| Compound | Space group | System | Method | Remark | Result |
|---|---|---|---|---|---|
| Cu2O | Pn-3m | interstitial Ru | r2SCAN meta-GGA | the guest may have taken a host atom's site | Bader charge of the Ru atom (defect charge 0) 0.41 e |
| hydroxylated monoclinic ZrO2(-111), with 4.5 bridging OH per nm² | - | HfI4 adsorbed, 1.33 nm² cell, gas at 10 Pa | transition-state theory on rev-vdW-DF2//r2SCAN+rVV10 | not checked against measurements; includes a rearrangement of the surface | log10 of the equilibrium fractional coverage by the intact molecule, ignoring reactions (250 °C) 0.0 |
| InGaZnO4 in the amorphous state | - | In atom (bonded to 5 O; 2.11 Å from the defect) at an O vacancy (charge +2; the missing O was bonded to 2 In and 1 Zn; nearest metals In at 2.0 Å, In at 2.1 Å, Zn at 2.8 Å, Zn at 3.5 Å and Ga at 3.6 Å) | HSE06 on r2SCAN geometries | such values missed their lab check, which had only other elements; a learned potential made the glass; includes a lasting rearrangement of the glass | quadrupole coupling C_Q of ¹¹⁵In 281 MHz |
| CdTe | - | substitutional Cu on the Cd site (Cu_Cd) | r2SCAN+rVV10 | - | unpaired electrons (charge 0) 1; unpaired electrons (charge -1) 0.0 |
| aqueous conversion of [Sn(C2H8NO)(OH)(H2O)3]²⁺ (roughly square pyramidal, singlet, ligand bound by 1 alcohol OH, protonated at amine N and coordinated alcohol O) to [Sn(C2H7NO)(H2O)3]²⁺ (square pyramidal, singlet, ligand bound by 1 alcohol OH and 1 amine N, protonated at coordinated alcohol O) | - | balanced by liquid water; ligand, in any protonation state: ethanolamine | r2SCAN-D4/SMD//B3LYP-D4 with no outer waters | not checked against measurements | standard Gibbs energy change at 25 °C 1.7 kJ/mol |
| the gas-phase dissociative ionization e⁻ + Re(O)H → ReH⁺ + O + 2 e⁻ | - | - | PBE0-D3(BJ)//ωB97X-D3(BJ) | not checked against measurements; includes a large, rough spin-orbit shift; a ground state's spin is unsure | thermochemical threshold energy at 0 K 13.59 eV |
| SiO2(101) (α-cristobalite, 4.9 single silanols/nm²) | - | band of the symmetric Mo-Cl stretch of Cl bonded to Mo (one mode per cell) at the reacting site before the step O-MoCl4* + H2O → O-MoCl3(OH)* + HCl (earlier: MoCl5 binds at O-H and loses Cl as HCl), 1.6 nm² per periodic cell | r2SCAN+rVV10 | such values missed their lab check in r2SCAN+rVV10; less sure, as it couples to atoms that were held | harmonic wavenumber 401 cm-1; harmonic wavenumber with D in place of H 402 cm-1 |
| dissociation of gas-phase FeBr⁺ into Fe⁺ and Br | - | - | ωB97M-V//ωB97X-D3(BJ) | not checked against measurements; includes a large, rough spin-orbit shift; a ground state's spin is unsure | dissociation energy at 0 K 3.02 eV |
| otherwise bromine-terminated Si(001) 2x1 surface | - | reaction BH3(g) → BH2* + H* (dissociative adsorption) at the two atoms of one dimer (bare Si and bare Si), in-plane supercell area 2.36 nm² | RPBE//r2SCAN+rVV10 | not checked against measurements | reaction energy (from the separated reactants to the product) -1.66 eV |
| a free-standing (100) film of 8 cation layers cut from anatase (I41/amd) TiO2 | - | 2×1 cell, with 2 H2O taken up on each face per 72 Å² cell | one-shot HSE06 on r2SCAN+rVV10 orbitals and geometries | not checked against measurements; sensitive to the arrangement of H | change in ionisation energy from the bare film (from the bulk band edge, mean of both faces) -0.35 eV |
| the aqueous cleavage of the Si-Si bond of SiH(GeH3)(SiH3)-SiH3 (a cluster model of SiGe) by water | - | 3 further explicit waters, in pure water, direct path with no adduct | LC-ωPBE-D3(BJ)/SMD//B3LYP-D4 | this method missed its lab check | Gibbs energy of the reactant complex relative to the separated reactants (25 °C) 20.5 kJ/mol; Gibbs energy of the transition state relative to the separated reactants (Si-O forms, Si-Si breaks and 4 H transfers, 25 °C) 152.6 kJ/mol; Gibbs energy of the product complex relative to the separated reactants (25 °C) -24.1 kJ/mol |
| SiH3SiH2SiH2 adsorbed on Si-terminated MnP-type RhSi(011) (axes b < a < c) | - | - | rev-vdW-DF2 | this method missed its lab check | formation energy (against SiH4(g) and H2(g)) -1.84 eV |
| Ta | Im-3m | substitutional vanadium | DFT (PBEsol) | it's magnetic in only some functionals | local magnetic moment of the V defect atom along the cell's 0.00 μB |
| isolated system of one neutral silicon atom and one neutral chlorine atom | - | pair energy minus the sum of the isolated-atom energies, lowest state found | scalar-relativistic Hartree-Fock | not checked against measurements | interaction energy (0.9 Å apart) 104.1 eV; interaction energy (1 Å apart) 70.95 eV; interaction energy (1.1 Å apart) 46.56 eV; interaction energy (1.2 Å apart) 29.11 eV; interaction energy (1.3 Å apart) 17.19 eV; interaction energy (1.4 Å apart) 9.313 eV |
| gaseous AsF | - | name: arsenic monofluoride | ωB97M-V//ωB97X-D3(BJ) | - | As 4p share of the extra electron's orbital in the relaxed anion 93 %; F 2p share of the extra electron's orbital in the relaxed anion 5 %; root-mean-square radius of the extra electron's orbital in the relaxed anion 1.8 Å |
| clean Cu(111) | - | O atom (bonded to N) of intact adsorbed NO, surface concentration Γ = 1.14 nm⁻² | RPBE ΔSCF on r2SCAN+rVV10 geometries | - | core-level O 1s binding energy (from the Fermi level, calibrated to one measured line) 530.61 eV |
| In-substituted GaN in the zinc blende structure, with an In cation site fraction of 41.7% | - | fully relaxed, single Ga28In20N48 SQS | DFT (PBEsol) | not checked against measurements | energy relative to the wurtzite phase 5.3 meV per formula unit |
| GaAs | - | substitutional K on the Ga site (K_Ga) | r2SCAN with HSE06 band edges | unreliable, as a larger cell changes the relaxation energy greatly | mean phonon energy (hole capture at charge -2) 14 meV |
| antipolar orthorhombic (Pbca) ZrO2 doped with 12.5 cat.% Er, charge-compensated by oxygen vacancies on 3.12% of the O sites | - | fully relaxed, single Zr28Er4O62 SQS | DFT-LDA | not checked against measurements; a more distorted form of the stress-free polar phase is lower | energy relative to the polar Pca21 phase -19.2 meV per formula unit |
| polar Pca2₁ phase of HfO2 with 6.25 cat.% Ce | - | (001) thin film, in-plane biaxial strain 0%, one Hf30Ce2O64 quasirandom supercell, homogeneous ferroelectric switching along the polar/spacer layer-exchange path | r2SCAN+rVV10 | - | mean travel of the anions relative to the cations 0.558 Å; effective charge of an anion over its travel -1.94 e |
| wurtzite AlN doped with B (25% of all cation sites), with the dopants restricted to alternating c-planes | - | no external stress, supercell composition Al36B12N48 | DFT (PBEsol) | the same calculation in r2SCAN+rVV10 missed its lab check | optical permittivity perpendicular to c 4.80; optical permittivity along c 4.92 |
| the transition state in the aqueous cleavage of the Si-Si bond of SiH3-SiH3 (a cluster model of silicon) by HF with H3O⁺ | - | 3 further explicit waters, etchant at 1 mol/L, its parts already together, direct path with no adduct; at this point: Si-F forms, Si-Si breaks and 3 H transfers | ωB97M-V/SMD//B3LYP-D4 | - | Si-Si Wiberg bond order (bond to the leaving group) 0.50; intrinsic atomic orbital charge on the central Si 0.85 e; intrinsic atomic orbital charge on the leaving Si -0.03 e; Si-F Wiberg bond order (forming bond) 0.43 |
| gas-phase dissociative ionization e⁻ + SiH(NEt2)2 → SiH(NEt2) + NEt2⁺ (rearranged) + 2 e⁻ | - | - | B2GP-PLYP-D3(BJ)//ωB97X-D3(BJ) | not checked against measurements | thermochemical threshold energy at 0 K 7.27 eV |
| gas-phase dissociation phenol⁺ → OPh + H⁺ | - | - | ωB97M-V//ωB97X-D3(BJ) | not checked against measurements | dissociation energy at 0 K 8.80 eV |